With r2SCAN, we obtain for a chemically disordered alloy of LaPd2Ga1.5Sb0.5 (#129) a mixing energy of -14.0 meV/atom, an interaction parameter of -0.187 eV per shared site, a density of 8.41 g/cm³ and a volume above Vegard's law of 0.1 %. Calculations on the (10-14) face of thallium samarium selenide TlSmSe2 (#166) (outermost layer Se, subsurface TlSm, from the bulk band edges) with HSE06 (remark: 4f levels left out) yield an ionization potential of 4.29 eV.